Calculated properties

compound, symmetry, case, method, remark, net spin moment [μB/atom], experiment
cubic CoSn, Pm-3m, -, M06-SX, -, 0.61, -
monoclinic Cs4NiO4, C2/m, -, DFT-PBEsol, -, 0.22, -
orthorhombic VAu2, Cmcm, "(010)-plane biaxial strain: +3.6%, cell clamped out of plane", DFT-r2SCAN, -, 0.00, -
rhombohedral Fe2InTaO6, R3, -, DFT-PBEsol, -, 0.01, -
trigonal MnFe2Co4Pt2, P3m1, -2% (0001) biaxial strain, DFT-HSE06, "doubtful: the cells may be in different spin or electronic states, so their differences needn't come from the stated change", 2.00, -
trigonal Fe2Sn, P-3m1, -, TASK, -, 1.66, -
CaMn3SiGe3O12, R-3, -, PBEsol+SOC, not the ground state, 0.75, -
tetragonal CaTiMnP2, I-4m2, -, DFT-r2SCAN, doubtful: it relaxed to a cell whose proportions differ from the given one's by over 8%, 0.59, -
FeNi2B, Pnma, +1% biaxial strain in the (001) plane, DFT-PBEsol, -, 0.69, -
tetragonal Ti6Fe2Co3Ir, I4mm, "(110)-plane biaxial strain: -4.5%, cell clamped out of plane", DFT-PBEsol, -, 0.14, -
orthorhombic TiNb2WSe8, Pmm2, -, HSE06+D3(BJ), doubtful, 0.15, -
tetragonal EuMn4B4, P42/n, -, PBE+U, -, 0.16, -
tetragonal MnPt3, P4/mmm, -, DFT-r2SCAN, -, 0.00, "MnPt3 (Cu3Au type, Pm-3m): saturation moment per atom 1.01 μB (0 K, ordered state)"
orthorhombic Pt2Ni, Immm, antiferromagnetic order between adjacent (001) planes, DFT-r2SCAN, -, 0.00, -
tetragonal Mn2Cu9Sb, P4/mmm, under an applied pressure of 1.5 GPa, DFT (LDA), -, 0.65, -
tetragonal RaFe2Bi2, I4/mmm, -, DFT-HSE06, -, 1.16, -
monoclinic Fe10SnGe, C2/m, -, DFT-r2SCAN, -, 2.16, -
monoclinic C4H12CuN2O4, P21/c, under an applied pressure of 0.5 GPa, DD-r2SCANH, -, 0.04, -
tetragonal Sc4Ti2N, I4/mmm, -, TPSS, -, 0.70, -
gamma′-Co4N, -, under an applied pressure of 12 GPa, DFT-r2SCAN, -, 1.33, -
cubic TiCrIrZn, F-43m, uniaxial strain ε = -1% along [001], PBEsol+SOC, -, 0.73, -
Co2Rh2NiAg, Amm2, on the lattice of Co2Cu2NiAg, DFT-PBEsol, -, 0.88, -
AcRuCoO6, P312, -, optPBE-vdW, -, 0.22, -
tetragonal TiNiCo2, P4/mmm, -, AM05, -, 0.41, -